Calculated properties

compound  symmetry  case  functional  remark  result
bixbyite In2O3  Ia-3  Al on In's site, charge +1, spin 1/2, on the In site with 6 O at a mean 2.19 Å, about C2 symmetry, nucleus: Al with 6 O at 1.93 to 2.00 Å, part of the defect, 1.93 Å from the atom with the most spin  HSE06  the isotropic part lacks core polarization  isotropic ²⁷Al hyperfine coupling a -30.8 MHz; axial ²⁷Al hyperfine coupling b (A∥ = a + 2b) -0.53 MHz
Ir  Fm-3m  As on Ir's site  r2SCAN  -  relaxation volume (216-site supercell) 1.4 Å³; distance from the defect atom to the nearest Ir atom 2.73 Å; Bader charge of the As defect atom 0.36 e
the gas-phase reaction HfCp2Cl2 + Si(NH2)4 → Hf(NHSi(NH2)3)CpCl2 + CpH  -  second reactant: a molecular model of an amino group; surface modeled: silicon nitride  ωB97X-D3(BJ)  another of the model's groups binds in the highest saddle, which may lie too low  activation entropy at 298 K and 1 bar (from separated reactants, singlet path) -198.0 J/(mol K); zero-point contribution to the activation enthalpy (from separated reactants, singlet path) -6.4 kJ/mol
ZrCp(NMe2)3 adsorbed on AlN(0001), with NH2 on three in four of the top Al atoms and NH3 on the rest  -  1.00 intact molecules per nm²  r2SCAN+rVV10  the slab has an unscreened polarization field  deformation energy of the surface 0.02 eV; deformation energy of the adsorbate 0.13 eV; interaction energy of the deformed adsorbate and surface -0.89 eV; nonlocal dispersion term of the adsorption energy -0.66 eV